First-principles data

[LAK on r2SCAN geometries] rhombohedral (R3m) InGaZnO4 in which 4% of the Ga is replaced by Si ([Si] = 4.9×10²⁰ cm⁻³), periodically doped crystal, Ga and Zn segregated by layer, neutral dopants, cell held at the pristine r2SCAN size and shape, no spin-orbit interaction (remark: the same calculation in HSE06 missed its lab check): BM shift (undoped host, RBA, same electron density n) = 0.766 eV, optical mass for the same number of electrons added to the frozen bands of the undoped host = 0.359 m_0, unscreened ħω_p (undoped host, rigid bands, same electron concentration) = 1.37 eV
[r2SCAN molecular dynamics] bare Mo(110) surface, one impact of a neutral 25 eV Xe atom, normally incident on a substrate at 0 K, aimed 0.1 Å off the outermost molybdenum atom, along a line 0.10 Å from top-layer molybdenum and 1.47 Å from molybdenum 2.1 Å beneath the top, depths from the outermost substrate atom, negative on the vacuum side (remark: the total energy wasn't well conserved; one trajectory, not a mean): ΔE_pot(t = 1.3 fs) = -0.05 eV, ΔE_pot(t = 11.6 fs) = -0.08 eV, ΔE_pot(t = 22.3 fs) = -0.08 eV, ΔE_pot(t = 33 fs) = 0.41 eV, ΔE_pot(t = 44.2 fs) = 6.16 eV, ΔE_pot(t = 52.2 fs) = 12.04 eV
[LAK on r2SCAN geometries] amorphous Ga-Zn oxide (Ga:Zn = 5:1), Ga atom (neighbours O at 1.80, 1.86 and 1.91 Å; H at 1.66 Å; nearest metal Ga at 2.95 Å; 1.6 Å from the defect) at an O vacancy holding one H (charge +1; as H on metal; the missing O was bonded to 3 Ga; nearest metals Ga at 1.6 Å, Ga at 1.9 Å, Ga at 3.0 Å, Ga at 3.2 Å and Ga at 3.6 Å) (remark: such values missed their lab check; a learned potential made the glass; includes a lasting rearrangement of the glass): ⁷¹Ga quadrupolar coupling constant C_Q = -26.6 MHz, EFG asymmetry parameter η = 0.51
[PBEsol] adsorbate-free GaN(10-10), band of the Hf-Cl stretch of Cl bonded to Hf (one mode per cell) at the reacting site after the step HfCl4 → HfCl3* + Cl*, cell area 1.0 nm² (remark: not checked against measurements; the product may have lower forms; less sure, as it couples to atoms that were held; rough, from few k-points): IR band intensity per simulation cell (sum over both field directions parallel to the surface) = 16 km/mol
[LAK on r2SCAN geometries] amorphous Ga-Zn-O with Ga:Zn = 2:1, Zn atom (neighbours O at 1.92, 1.96, 1.98 and 2.11 Å; nearest metal Ga at 2.69 Å; 3.39 Å from the defect) at interstitial H (charge +1; as a hydroxyl; nearest metals Ga at 2.5 Å, Zn at 2.6 Å, Ga at 3.2 Å, Zn at 3.3 Å and Ga at 3.3 Å) (remark: such values missed their lab check; a learned potential made the glass; includes a lasting rearrangement of the glass): ⁶⁷Zn quadrupolar coupling constant C_Q = 19.1 MHz, EFG asymmetry parameter η = 0.69
[r2SCAN on r2SCAN+rVV10 geometries] bare Cu(111), Si atom (bonded to O and 3 C) of intact adsorbed SiMe3(OH), coverage 1.14 per nm² (remark: the hole is probably overscreened in this small cell): Bader charge on Si in the core-hole state, including the charge of the hole = 2.19 e, core-hole-induced increase in the adsorbate's Bader electron count (overestimates CT) = 0.35
[ωB97M-V/SMD//B3LYP-D4] Si–O bond cleavage in Si(OH)2F-OSiH3 (a cluster model of SiO2) by H3PO4 in aqueous solution, no additional explicit waters, 1 M etchant, associative pathway (remark: this method missed its lab check): gas-phase electronic contribution to the activation free energy at 25 °C = -21.2 kJ mol⁻¹, continuum solvation contribution to the Gibbs energy of activation at 25 °C = 27.4 kJ mol⁻¹, ΔZPVE term in ΔG‡ (25 °C) = 1.2 kJ mol⁻¹, thermal enthalpy contribution to ΔG‡ at 25 °C = -2.5 kJ mol⁻¹, −TΔS contribution to ΔG‡ at 25 °C = 55.0 kJ mol⁻¹
[PBE0-D3(BJ)/SMD//B3LYP-D4] aqueous cleavage of the Si-As bond of SiH2(OH)-AsH2 (a cluster model of arsenic-doped silicon) by HF2⁻ with NH4⁺, 1 M pre-complexed etchant, +3 explicit H2O, associative route (remark: this method missed its lab check): ΔG‡(25 °C, largest rise from reactants or any earlier minimum) = 50.2 kJ mol⁻¹, base-10 logarithm of the per-bond Eyring rate in s⁻¹ at 25 °C and a pre-associated etchant concentration of 1 mol L⁻¹ = 4.0
[LDA on r2SCAN+rVV10 geometries] TiN/Al0.67Sc0.33N/TiN stack in short circuit ((0001)-oriented wurtzite film, Ti-terminated (111) electrodes), 8 cation planes thick, ordered alloy with zigzag chains of the rarer cation, rock-salt TiN strained to fit the film, abrupt single-domain model, polarized from bottom to top, with one added N atom in the layer of cation plane 3 from the bottom, one per 55 Å², neutral cell (remark: not checked against measurements; the electrode is strained by up to 5.6%): E_f of the added N vs. N2 at 0 K (uncorrected) = 1.50 eV
[r2SCAN] O vacancy near the amorphous Hf0.5Zr0.5O2/amorphous SiO2 interface, 0.8 Å into the amorphous SiO2 from interface 1, total charge +1, reaction: H in the O vacancy → the vacancy + H on a nearby anion (remark: one path at one site in one model; only H's modes are counted; not checked against measurements): ZPE correction to E_a,fwd with ordinary hydrogen (protium) = -0.103 eV, zero-point energy contribution to the forward reaction barrier for deuterium = -0.073 eV, zero-point shift of the backward barrier, protium = -0.156 eV, ΔE_ZPE,rev (D) = -0.110 eV, reaction-energy shift from zero-point motion for ¹H = 0.052 eV, zero-point vibrational energy (ZPVE) correction to the energy of reaction, deuterium case = 0.037 eV
[r2SCAN] Hf0.75Zr0.25O2:Y (Pca2₁, 12.5% cation-site substitution, 3.12% of O sites vacant for charge balance), zero stress, single Hf21Zr7Y4O62 SQS cell, homogeneous polarization switching with polar and spacer layers interchanged (remark: the same calculation in r2SCAN+rVV10 missed its lab check; real films switch at far lower fields): intrinsic coercive field for forward switching, from the steepest slope of the energy path = 8.6 MV/cm, intrinsic coercive field from the maximum slope of the switching path, backward = 2.4 MV/cm
[rev-vdW-DF2] surface step Rh(acac)(CO)2* → Rh(CO)2* + acac* on the rhodium (211) surface predosed with 7.9 O per nm², 1.78 nm² cell, acac: acetylacetonate (remark: this method missed its lab check on clean surfaces' barriers; the surface itself rearranges; DFT didn't follow the whole path): intrinsic activation energy of the surface step, from the adsorbed reactant = 0.73 eV, transition-state energy relative to the gas-phase reactant = -0.83 eV